## Cu6FeSbO8 (C2/m)
r2SCAN+U results
magnetic moment: 0.0 μB per atom

## RbAgF$_{3}$ (Pm$\bar{3}$m, No. 221)
r²SCAN results
magnetic moment: 0.0 μB per atom

## Ti$_{4}$CrFeC$_{4}$H$_{2}$ (P4mm, No. 99)
PBEsol results
magnetic moment: 0.0 μB per atom

## CaAlC$_{2}$ (P2$_{1}$/m, No. 11)
r2SCAN+rVV10 results
magnetic moment: 0.0 μB per atom